{"compound": "surface reaction CH₃CNHCH₂* → CH₃CNCH₂* + H* on the Ni-terminated δ-Ni₂Si(100) surface (axes b < a < c)", "method": "harmonic transition-state theory on RPBE//rev-vdW-DF2", "log10 k_fwd (s⁻¹) at 200 °C": -0.3, "log10 k_fwd (s⁻¹) at 300 °C": 2.0, "log10 k_fwd (s⁻¹) at 400 °C": 3.7, "300 °C reverse rate constant per site at unit coverages, log10(k/s⁻¹)": 2.7}
{"compound": "the reaction Co(tmeda)(C2H4)Cl* → Co(tmeda)Cl* + C2H4* on Al/Co-terminated CoAl(110)", "system": "tmeda: tetramethylethylenediamine", "method": "harmonic transition-state theory on rev-vdW-DF2", "remark": "this method missed its lab check on barriers; a pose with a barely broken bond is lower", "log10 k_fwd (s⁻¹) at 200 °C": 7.3, "log10 k_fwd (s⁻¹) at 300 °C": 8.5, "log10 k_fwd (s⁻¹) at 400 °C": 9.3}
{"compound": "the reaction cyclo[C(CH2CH3)(O)CHCHCHCH]* → (EtCp)* + O* on Ru(10-15)", "method": "harmonic transition-state theory on rev-vdW-DF2", "remark": "this method missed its lab check on barriers", "log10 k_fwd (s⁻¹) at 200 °C": 11.5, "log10 k_fwd (s⁻¹) at 300 °C": 11.8, "log10 k_fwd (s⁻¹) at 400 °C": 12.0, "300 °C reverse rate constant per site at unit coverages, log10(k/s⁻¹)": -1.7}
{"compound": "HBr* → Br* + H* on Al-terminated γ-TiAl(110)", "method": "harmonic transition-state theory on RPBE//rev-vdW-DF2", "log10 k_fwd (s⁻¹) at 200 °C": 11.7, "log10 k_fwd (s⁻¹) at 300 °C": 11.7, "log10 k_fwd (s⁻¹) at 400 °C": 11.8, "300 °C reverse rate constant per site at unit coverages, log10(k/s⁻¹)": -0.5, "log₁₀ of the surface reaction probability per collision from the gas phase at 300 °C": -2.6}
{"compound": "dissociation of adsorbed SiBr₂I into SiBr₂* and I* on Si-terminated t-WSi₂(112) (tetragonal)", "method": "harmonic transition-state theory on optB88-vdW//rev-vdW-DF2", "remark": "the same calculation in rev-vdW-DF2 missed its lab check on barriers", "log10 k_fwd (s⁻¹) at 200 °C": 10.3, "log10 k_fwd (s⁻¹) at 300 °C": 10.6, "log10 k_fwd (s⁻¹) at 400 °C": 10.9, "300 °C reverse rate constant per site at unit coverages, log10(k/s⁻¹)": 6.8}
{"compound": "reaction Ni(EtCp)2* → Ni(cyclo[C(CHCH3)CHCHCHCH])(EtCp)* + H* on Al/Ni-terminated NiAl(110) precovered with 12.2 Al per nm²", "system": "supercell area of 1.64 nm²", "method": "harmonic transition-state theory on RPBE//rev-vdW-DF2", "remark": "may be too fast, as any rise to the separated fragments isn't counted", "log10 k_fwd (s⁻¹) at 200 °C": 1.0, "log10 k_fwd (s⁻¹) at 300 °C": 3.1, "log10 k_fwd (s⁻¹) at 400 °C": 4.6, "log₁₀ of the surface reaction probability per collision from the gas phase at 300 °C": -16.4}
{"compound": "RhCl₂* dissociation to RhCl* + Cl* on Cl/Rh(211) with an initial coverage of 3.7 Cl atoms/nm²", "system": "supercell area of 1.07 nm²", "method": "harmonic transition-state theory on rev-vdW-DF2", "remark": "this method missed its lab check on clean surfaces' barriers", "log10 k_fwd (s⁻¹) at 200 °C": 9.2, "log10 k_fwd (s⁻¹) at 300 °C": 9.8, "log10 k_fwd (s⁻¹) at 400 °C": 10.2, "300 °C reverse rate constant per site at unit coverages, log10(k/s⁻¹)": 10.2}
{"compound": "the reaction Ti(CH3CH(CH2)CH3)Cl3* + H* → TiCl3* + CH3CH(CH3)CH3* on Al-terminated Al3Ti(110)", "method": "harmonic transition-state theory on optB88-vdW//rev-vdW-DF2", "remark": "the same calculation in rev-vdW-DF2 missed its lab check on barriers", "base-10 logarithm of the per-site forward rate constant in s⁻¹ at 200 °C and unit coverages": 5.0, "base-10 logarithm of the per-site forward rate constant in s⁻¹ at 300 °C and unit coverages": 6.5, "base-10 logarithm of the per-site forward rate constant in s⁻¹ at 400 °C and unit coverages": 7.6, "300 °C reverse rate constant per site at unit coverages, log10(k/s⁻¹)": 2.5}